Computed values

Task: estimate the r²SCAN+rVV10 result for Sr2NiRhGe2 (space group Ibam, No. 72).
Answer: resistivity times mean free path along worst axis 32.7 ×10⁻¹⁶ Ω m²

Task: estimate the r²SCAN result for Mg5Au2Ga (space group Pbam, No. 55).
Answer: resistivity times mean free path along worst axis 19.8 ×10⁻¹⁶ Ω m²

Q: What does r²SCAN give for Ag15In4Sn (space group P4/mmm)?
A: The resistivity times mean free path along worst axis is 12.5 ×10⁻¹⁶ Ω m².

Task: estimate the r²SCAN result for Ti4GeN3 (space group P63/mmc).
Answer: resistivity times mean free path along worst axis 14.0 ×10⁻¹⁶ Ω m²